Computed values

hybrid DFT (HSE06) gives W₃In [P4/mmm] a stiffness matrix element C33 of 256.5 GPa, a stiffness matrix element C44 of 133.3 GPa, an isotropic Poisson ratio (VRH) of 0.294, a polycrystalline longitudinal sound velocity of 4.521 km s⁻¹, a v_t (polycrystal) of 2.441 km s⁻¹ and a Debye temperature derived from elastic moduli of 315.1 K. DFT (PBEsol) predicts that LiIn₂BiSe₂ [I4̄m2] has a stiffness matrix element C33 of 31.55 GPa, a stiffness matrix element C44 of 17.58 GPa, an isotropic Poisson ratio (VRH) of 0.321, a polycrystalline longitudinal sound velocity of 2.963 km s⁻¹, a v_t (polycrystal) of 1.523 km s⁻¹ and a Debye temperature derived from elastic moduli of 164.5 K.